Simulation summary

Li2PtH6(111) surface (#225), 15.3 Å thick film by DFT (PBEsol) => IP 5.99 eV
Te3As4 (#12), neutral vacant As site (VAs) (site 3 of 4), simulation box of 42 atoms by PBEsol+D3 => mean density of states in a window of roughly ±0.4 eV centred on EF 0.294 states/eV per atom
Ag3CdHg2P3S12 (#5) by PET-MAD-S 1.6 (machine-learned potential) => enthalpy of formation -0.35 eV atom⁻¹
YScPt2 (#11), Pd dopant on a Pt site (PdPt) (10-fold site), site fraction 1/16 by r²SCAN+rVV10 => substitutional energy 0.78 eV
YBr3 (#148), atomically thin sheet, 2-layer-thick film by rVV10 => energy of cleavage 0.23 J m⁻²
HfRuPtSi2 (I-4m2) by WC => computed band-gap energy 0.00 eV
Cd4S3Se (C2/m), (010) surface, 5.8 Å film by HSE06 hybrid DFT => computed band-gap energy 0.00 eV
K4Ca4As3P (I4mm) by r2SCAN meta-GGA => enthalpy of mixing ΔH_mix from the P4/nmm end members KCaAs and KCaP 0.666 meV atom⁻¹
Ir4Co (#12), neutral interstitial C (C(i)), simulation box of 30 atoms by r²SCAN+rVV10 => mean density of states in a window of roughly ±0.4 eV centred on EF 0.864 states/eV per atom, spin polarisation near the Fermi level -11.06 %, total magnetic moment per cell 13.82 Bohr magnetons, maximum local spin moment 1.975 Bohr magnetons
Sr3Zn3Al (#2), neutral Zn on the Sr site (ZnSr) (7-fold site), simulation box of 28 atoms by r²SCAN+D4 => mean density of states in a window of roughly ±0.4 eV centred on EF 0.609 states/eV per atom
La2Au4Ga3Sb (P-4m2), As substituting for Sb, 1 in 4 by DFT (PBEsol) => substitutional energy -0.02 eV
Ti2V4Pd3 (#42) by MACE-MPA-0 (machine-learned potential) => K0 141 GPa
MgCd2Se3(10-10) surface (#164), 13.7 Å thick film by HSE06 hybrid DFT => computed smallest valence-to-conduction band gap at the same k-point 1.476 eV
YRh2Zn4(100) surface (#136), 11.0 Å thick film by optB88-vdW (remark: doubtful: it includes the strain energy of another functional's geometry) => surface energy γ 1.55 J m⁻²
Sc3S4 (#2), Te dopant on a S site (TeS) (5-fold site), site fraction 1/16 by HSE06 hybrid DFT => mean density of states in a window of roughly ±0.4 eV centred on EF 0.250 states/eV per atom
Sc5CuZn4(101) surface (#123), 9.6 Å thick film by r2SCAN meta-GGA => mean distance to the closest neighbouring atom 2.771 Å, height difference between the highest and lowest nuclei in the film 9.246 Å, minimum nearest-neighbour distance 2.635 Å